Task: estimate the rev-vdW-DF2 result for the elementary step Al(CH3)3I* + * → Al(CH3)2I* + CH3* on Cu(111) (remark: this method puts whole depositions too far uphill; an adsorbate has partly split).
Answer: ΔE_rxn (species adsorbed separately) -0.33 eV

Task: estimate the transition-state theory on ωB97M-V//r2SCAN+rVV10 result for the ligand transfer F* + SiCl4 → Cl* + SiFCl3, which hands Cl to the added Al atom (originally bonded to 5 F; already with 2 Cl in place of as many F) on α-AlF3(01-12) plus one AlF3 unit (1.92 nm² cell) (remark: r2SCAN+rVV10 missed its lab check on barriers; a higher saddle may lie on the way; the barrier may be largely the molecule's release from another site; the products lie above the transition state).
Answer: log10 of the gas-surface reaction rate per open site in s⁻¹ at 1 Torr and 150 °C, gas phase as the initial state -0.4, log10 of the gas-surface reaction rate per open site in s⁻¹ at 1 Torr and 250 °C, gas phase as the initial state -0.1, log10 of the gas-surface reaction rate per open site in s⁻¹ at 1 Torr and 350 °C, gas phase as the initial state 0.1, log10 of the surface reaction rate constant in s⁻¹ at 150 °C, from the adsorbed state 3.7, log10 of the surface reaction rate constant in s⁻¹ at 250 °C, from the adsorbed state 5.4 and log10 of the surface reaction rate constant in s⁻¹ at 350 °C, from the adsorbed state 6.5

Task: estimate the HSE06 result for Zn-Hf co-doped wurtzite AlN with 8.33% Zn and 8.33% Hf on the cation sites (stress-free, one quasi-random Al40Zn4Hf4N48 cell) (remark: the same calculation in r2SCAN+rVV10 missed its lab check).
Answer: εxx^∞ (x ⊥ c) 4.48 and optical dielectric constant along the c-axis 4.72

Task: estimate the transition-state theory with Eckart tunneling on PW6B95-D3(BJ)//ωB97X-D3(BJ) result for the metathesis reaction SiHCl3 + BCl3 → SiCl4 + BHCl2 in the gas phase (remark: not checked against measurements).
Answer: log₁₀ of the second-order rate constant (cm³ molecule⁻¹ s⁻¹) in the infinite-pressure limit at 100 °C -30.3, log₁₀ of the second-order rate constant (cm³ molecule⁻¹ s⁻¹) in the infinite-pressure limit at 200 °C -27.0, log₁₀ of the second-order rate constant (cm³ molecule⁻¹ s⁻¹) in the infinite-pressure limit at 300 °C -24.8 and log₁₀ of the second-order rate constant (cm³ molecule⁻¹ s⁻¹) in the infinite-pressure limit at 400 °C -23.2